Computed values

Task: estimate the DFT-r2SCAN result for an O atom (bonded to 2 In and 1 Zn; 2.94 Å from the defect) at an O vacancy holding one H (charge -1; as H on metal; the missing O was bonded to 2 Ga and 1 Zn; nearest metals Zn at 1.4 Å, Ga at 1.4 Å, Ga at 2.0 Å, Zn at 3.4 Å and Zn at 3.7 Å) in amorphous InGaZnO4 (cooled at 3 K/ps) (remark: not checked against measurements; a learned potential made the glass; it may ionize in a larger cell; metals trap two of the electrons, and in HSE06 such forms are almost never as stable as charge +1; without the cell's charged background, about 0.2 eV higher per unit of positive charge; with the core hole its sign may differ).
Answer: initial-state O 1s binding-energy shift (relative to its element's mean in the defect-free film) -0.53 eV and initial-state O 1s binding-energy shift (relative to the same atom without the defect) 0.07 eV